First-principles data

[r2SCAN meta-GGA] C10 Mo4 Sc4 Ta1 Ti1 [R3m]: r2SCAN superconducting gap anisotropy on the Fermi surface = 52 %, clean-limit coherence length (r2SCAN) = 3 nm, defect-free London length λL with the r2SCAN functional = 102 nm, λ⟨ω²⟩ (r2SCAN) = 2369 meV², logarithmic average phonon frequency ω_log in r2SCAN = 24.2 meV, defect-free depairing current density jdp = 303 MA/cm²